Simulation summary

* rhombohedral cadmium titanium bromide (CdTiBr₆) [R-3]: DFT (r2SCAN) electron band mass 1.25 m_e
* paraelectric thiourea (CH₄N₂S), [001] axis strained uniaxially by +1.2%: HSE06+D3 (remark: doubtful) directionally averaged hole effective mass (harmonic mean) 1.397 m_e
* cubic intermetallic TiMoMn₄ [F-43m], +0.8% (001) biaxial strain: DFT (r2SCAN) (remark: doubtful: the average over energy may be far from the value at the Fermi level itself, and can even change the other way) density of states N(E) averaged over approximately E_F ± 0.2 eV 1.457 states/eV per atom
* Au2CdSiSe4 [I-42m]: DFT (r2SCAN) (remark: without LO-TO splitting) highest-frequency Γ mode without LO–TO splitting 385 cm-1
* monoclinic hafnium selenide (Hf₂Se₃) [C2/m]: mBEEF density of states N(E) averaged over approximately E_F ± 0.2 eV 0.423 states/eV per atom
* rhombohedral Cl1 F6 K1 [R-3m]: HSE06+BSE binding energy E_bind of the lowest momentum-direct exciton 2.791 eV, lowest dipole-allowed exciton energy 1.778 eV
* orthorhombic As1 C1 Nb3 [Cmcm], in the V₃CAs lattice: DFT (r2SCAN) density of states N(E) averaged over approximately E_F ± 0.2 eV 0.414 states/eV per atom, Hill shear modulus 156.0 GPa, aggregate Young's modulus Y (VRH) 423.2 GPa, Voigt-Reuss-Hill Poisson ratio ν_VRH 0.356, longitudinal sound speed in the polycrystalline material 8.306 km s⁻¹, shear sound speed (polycrystalline) 3.923 km s⁻¹
* orthorhombic intermetallic Ti₂CuAl [Pmmm]: PET-OMat-S (machine-learned potential) Hill shear modulus 54.44 GPa, aggregate Young's modulus Y (VRH) 141.0 GPa, Voigt-Reuss-Hill Poisson ratio ν_VRH 0.295, longitudinal sound speed in the polycrystalline material 6.066 km s⁻¹, shear sound speed (polycrystalline) 3.272 km s⁻¹, θ_D from elastic constants 438.9 K
* wolframite InNbO₄, +2% (001) biaxial strain: MGGAC (remark: doubtful) electron band mass 1.66 m_e
* monoclinic C12 Cl8 N4 S2 [C2/m]: HISS computed band gap 1.5 eV
* Mo2 S2 Se1 Te1, nanosheet, isotropic in-plane strain of +1.6%: GW (G0W0 from r2SCAN) computed smallest direct gap 2.087 eV
* triclinic C₂₆H₈I₂F₁₄N₂O₄ [P-1]: r2SCAN+D3(BJ) (remark: doubtful: two programs disagree under rVV10) lattice parameter b 11.39 Å, c-axis length 11.54 Å